Formula; Symmetry; System; Method; Remark; Result
amorphous multicomponent oxide with In, Ga and Zn cations in a mole ratio of 2:3:1; -; "O atom (neighbours Zn at 1.93 Å (which has 4 O), In at 2.10 Å (5 O), In at 2.16 Å (5 O); 2.26 Å from the defect) at an O vacancy holding one H (charge +1; as H on metal; the missing O was bonded to 2 In and 1 Ga; nearest metals Ga at 1.9 Å, In at 1.9 Å, In at 2.5 Å, Ga at 2.9 Å and Zn at 3.0 Å)"; r²SCAN ΔSCF; "not checked against measurements; a learned potential made the glass; without the cell's charged background, about 0.2 eV higher per unit of positive charge"; core-electron binding energy shift ΔCEBE of O 1s from the O mean in the defect-free film 0.23 eV
W2C (tungsten hemicarbide); P-31m, trigonal; Ta(i) diffusion; RPBE on r²SCAN geometries; not checked against measurements; "activation energy for migration in the [001] direction 1.80 eV; barrier to long-range 3D migration 1.85 eV; solution energy at the highest saddle point, relative to bulk Ta 7.12 eV; energy of the true interstitial relative to the lowest-energy configuration, in which it occupies a host site 0.78 eV; activation energy for migration as a true interstitial, with no stop on a host atom's site 1.07 eV"
a-In-Zn-O (cation ratio In:Zn = 1:1); -; "Zn atom (neighbours O at 1.82, 1.86 and 2.00 Å; nearest metal Zn at 2.81 Å; 2.62 Å from the defect) at an O vacancy (charge +2; the missing O was bonded to 1 In and 3 Zn; nearest metals In at 1.9 Å, Zn at 2.2 Å, Zn at 2.6 Å, Zn at 3.0 Å and Zn at 3.3 Å)"; HSE06 ΔSCF on r²SCAN geometries; "not checked against measurements; a learned potential made the glass; includes a lasting rearrangement of the glass; without the cell's charged background, about 0.2 eV higher per unit of positive charge"; core-electron binding energy shift ΔCEBE of Zn 2p from the Zn mean in the defect-free film 0.62 eV
(10-10)-oriented AlN with one Al–OH bond per surface Al and one N–H bond per surface N; -; etch step *Al + *NH + HCl(g) + H2O(g) → *Al-Cl + *NH-H + H2O(g) (HCl splitting its H-Cl bond over Al and NH, with H2O as the proton's relay), 0.93 nm² cell; r²SCAN+rVV10; the surface is metastable, as it has a lower form; "ZPE correction to the coadsorption energy of both molecules before reaction 0.15 eV; ZPE(separated products) − ZPE(separated reactants) 0.14 eV"
low quartz (silicon(IV) oxide); -; Mg replacing Si neighboring Mg replacing Si, charge -1, spin 1/2, about C1 symmetry, nucleus: Mg with 4 O at 1.84 to 2.20 Å, part of the defect, 4.64 Å from the atom with the most spin; HSE; the isotropic part lacks core polarization; "isotropic hyperfine constant a(²⁵Mg) 0.00 MHz; axial component b of the ²⁵Mg hyperfine tensor (A∥ = A_iso + 2b) -0.04 MHz"
initially bare Cu(110), then modified (added N: 5.6 per nm²); -; recoil ejection of N from the surface, kick along the outward normal to the N atom, which has 4 N-Cu bonds to the surface and is outermost, 0.72 nm² cell at 0 K; r²SCAN; this method missed its lab check on differences between elements' cohesive energies; unrelaxed removal energy of neutral N (all atoms fixed) 5.21 eV
an interstitial O2 molecule in amorphous In-Ga-Zn oxide (In:Ga:Zn = 2:1:3); -; at a site beside a void where it rests at charge 0 as a triplet O2 molecule, with O bonded to no metal, and O bonded to Zn at 2.39 Å; HSE; "a learned potential made the glass; not checked against measurements, and a related check on crystals missed; one site in one model; includes a lasting rearrangement of the glass"; effective correlation energy U 0.07 eV
a-In-Zn-O (cation ratio In:Zn = 5:1); -; O atom (neighbours Zn at 1.91 Å (which has 4 O), Zn at 1.94 Å (5 O), In at 2.07 Å (5 O), In at 2.34 Å (6 O)), defect-free, quenched sample 5, 1 eV broadening, energy scale calibrated to ZnO's measured peak; r²SCAN with a full core hole; "such values missed their lab check; a learned potential made the glass"; "O K-edge XANES onset energy at σ = 0.25 Mb 531.84 eV; center of gravity of the O K-edge absorption from 528 to 548 eV 538.68 eV; photon energy of the 1st of 2 absorption maxima at the oxygen K edge 534.6 eV; O K-edge XAS peak position (peak 2 of 2) 545.9 eV"
interstitial H near the HfO2/In-terminated InAs(001) interface; -; 6.2 Å into the InAs from interface 1, the upper cation-terminated (001) face of InAs against HfO2, bonded to 1 As at charge +1, bonded to 1 In at charge -1; r²SCAN; "one site in one model; one charge is only metastable; its depth differs with its charge; the same calculation in HSE06 missed its lab check"; "defect transition level (+1/-1) above EV of InAs 0.64 eV; defect transition level (0/-1) above EV of InAs 0.36 eV"
aqueous-phase hydrolysis of the Si-Ge linkage by water in the Si(GeH3)(OH)2-GeH3 cluster representing SiGe; -; 4 further explicit waters, in pure water, associative path; PBE0-D3(BJ)/SMD//B3LYP-D4; this method missed its lab check; "Gibbs free energy of the reactant complex relative to the separated reactants at 25 °C 11.1 kJ/mol; Gibbs free energy of the first transition state (Si-O bond formation) relative to the separated reactants at 25 °C 61.6 kJ/mol; ΔG of the first intermediate (adduct) vs. separated reactants at 25 °C 56.9 kJ/mol; free-energy change from the separated reactants to the second transition state (Si–Ge bond scission accompanied by hydrogen transfer) at 25 °C 67.1 kJ/mol; Gibbs free energy of the second intermediate (bond cleaved, new group on the central atom) relative to the separated reactants at 25 °C 45.9 kJ/mol; relative Gibbs energy of the post-reaction complex (25 °C, separated reactants as zero) -63.8 kJ/mol"
amorphous Ga-Zn oxide (Ga:Zn = 5:1); -; O atom (bonded to 3 Ga at 1.79 to 1.99 Å), defect-free, quenched sample 7; LAK on r²SCAN geometries; "such values missed their lab check; a learned potential made the glass"; ¹⁷O NMR quadrupolar coupling parameter C_Q 4.91 MHz
β-trisilicon tetranitride; -; C replacing N neighboring a Si antisite on the N site, charge +1, spin 1/2, on the N site with 3 Si at a mean 1.73 Å and the N site with 3 Si at a mean 1.73 Å, about C1 symmetry, nucleus: Si with 3 N at 1.70 to 1.72 Å and 1 Si at 2.21 Å, 2.21 Å from the atom with the most spin; DD-PBE0 on HSE06 geometries; "this charge is never the stable one; the isotropic part lacks core polarization"; "isotropic hyperfine constant a(²⁹Si) -29.4 MHz; anisotropic part b of the silicon-29 hyperfine interaction (where A∥ = a + 2b) -5.38 MHz"
amorphous indium gallium oxide (In:Ga = 1:5 in atomic ratio) with interstitial oxygen; -; mean over 3 sites with 2 In + 1 Ga around the defect's anion; HSE; "a learned potential made the glass; not checked against measurements; a lower hop is often missed"; lowest single-hop barrier (charge -2, the spare oxide ion moves on) 1.05 eV
clean Ge(001)-(2×1); -; "reaction SiH4(g) → SiH3* + H* (dissociative adsorption; SiH3 goes to the Ge atom and H to the B atom) at the two atoms of one dimer (bare Ge and bare B), 2.56 nm² cell"; rev-vdW-DF2//r²SCAN+rVV10; not checked against measurements; ΔE_rxn from the separated reactants to the product -1.49 eV
interstitial F in a stack of amorphous SiO2 between TaN(001) electrodes with 4.0 more O per nm²; -; 1.7 Å from the electrode's outer plane at interface 1, 8.0×10¹³ per cm²; GGA-PBEsol; "one site in one model; only its sign was checked against measurements"; shift of the metal/oxide barrier for electrons (positive toward higher effective work function) 0.23 eV
aqueous cleavage of the Si-Sb bond of Si(OH)3-SbH2 (a cluster model of antimony-doped silicon) by F⁻; -; 3 further explicit waters, etchant at 1 mol/L, associative path; LC-ωPBE-D3(BJ)/SMD//B3LYP-D4; this method missed its lab check; "Gibbs free energy of the reactant complex relative to the separated reactants at 25 °C 21.4 kJ/mol; Gibbs free energy of the first transition state (Si-F bond formation) relative to the separated reactants at 25 °C 46.3 kJ/mol; ΔG of the first intermediate (adduct) vs. separated reactants at 25 °C 30.8 kJ/mol; Gibbs free energy of the second intermediate (bond cleaved, new group on the central atom) relative to the separated reactants at 25 °C -5.6 kJ/mol; relative Gibbs energy of the third transition state (hydrogen transfer, 25 °C, separated reactants = 0) 21.9 kJ/mol; relative Gibbs energy of the post-reaction complex (25 °C, separated reactants as zero) -49.2 kJ/mol"